orthorhombic Ge1 O4 Sn1 (space group No. 31), neutral Vac_{Ge} center, 24-site supercell by GGA-PBE → mean outward NN displacement Δr around the defect 0.141 Å, maximum host-atom displacement Δr_max 0.334 Å
monoclinic Mg3 S8 Zn5 (space group No. 6), neutral Vac_{Zn} center (site 5 of 5), 32-site supercell by r²SCAN → mean outward NN displacement Δr around the defect 0.097 Å, maximum host-atom displacement Δr_max 0.204 Å
SiO2 (space group Ima2), neutral O vacancy (site 3 of 3), 36-atom cell by GGA-PBEsol → mean outward NN displacement Δr around the defect -0.355 Å, maximum host-atom displacement Δr_max 0.363 Å
PtSSe (space group C2/m), neutral S vacancy, 36-atom cell by PBE+D3(BJ) → mean outward NN displacement Δr around the defect -0.006 Å, maximum host-atom displacement Δr_max 0.086 Å
monoclinic Hf1 N6 Ti2 Zr3 (space group No. 8), neutral Ti_{Zr} center (site 1 of 3), 36-site supercell by GGA-PBEsol → mean outward NN displacement Δr around the defect -0.049 Å, maximum host-atom displacement Δr_max 0.052 Å
trigonal Mo1 S1 Te1 (space group No. 164), neutral Vac_{Te} center, -0.8% biaxial epitaxial strain on (0001) (ordered-phase indexing), 24-atom simulation cell by PBE+D3(BJ) → mean outward NN displacement Δr around the defect -0.057 Å, maximum host-atom displacement Δr_max 0.085 Å
trigonal Al2 N1 P1 (space group No. 156), neutral P_{Al} center (3-fold site), 36-site supercell by GGA-PBEsol → mean outward NN displacement Δr around the defect 0.425 Å, maximum host-atom displacement Δr_max 0.533 Å
tetragonal Cu1 Li1 S8 Zr4 (space group No. 119), neutral Vac_{S} center (next to 1 Li and 3 Zr), 28-site supercell by GGA-PBE → mean outward NN displacement Δr around the defect 0.735 Å, maximum host-atom displacement Δr_max 1.712 Å